Within LAK on r2SCAN geometries, an O atom (bonded to 1 Ga and 2 Zn; 3.69 Å from the defect) at interstitial H (charge -1; as a hydroxyl; nearest metals Zn at 2.5 Å, Zn at 2.5 Å, Zn at 2.7 Å, Zn at 3.2 Å and Zn at 3.6 Å) in low-density amorphous InGaZnO4 (5.53 g/cm³) (remark: such values missed their lab check; a learned potential made the glass; it may ionize in a larger cell; metals trap two of the electrons, and in HSE06 such forms are almost never as stable as charge +1; includes a lasting rearrangement of the glass) is found to have a C_Q (e²qQ/h) of ¹⁷O of 4.59 MHz.